Simulation summary

SiGe2 (C222_1) by r2SCAN -> highest Γ-point phonon frequency of the simulation cell 405.8 1/cm, mixing energy relative to Ge and Si in the P43212 structure 20.59 meV per atom
Pb2CdSSe2 (Imm2) by PBEsol -> atomic volume 25.4 Å^3/atom
Ta4Al (I4/m) by r2SCAN -> ΔEf -0.07 eV per atom; vs experimental value: Ta4Al (phase not stated): formation enthalpy -43.5 kJ/mol, or -0.0902 eV/atom (298 K, Knudsen effusion mass spectrometry)
CaPdGe (P6_3/mmc) by PBEsol (remark: without LO-TO splitting) -> top zone-centre optical mode 219 1/cm
MgPdNiIn (F-43m) by HSE06 -> atomic volume 15.6 Å^3/atom
Ag2AlBSe4 (I-4) by LDA -> ΔEf -0.31 eV per atom
ZnZr3N4 (I4/mmm) by r²SCAN+D3(BJ)+SOC -> D(E) averaged from about 0.2 eV below to about 0.2 eV above EF 0.227 states/eV per atom
BaSrLi4 (Immm) by PBEsol (remark: without LO-TO splitting) -> top zone-centre optical mode 285 1/cm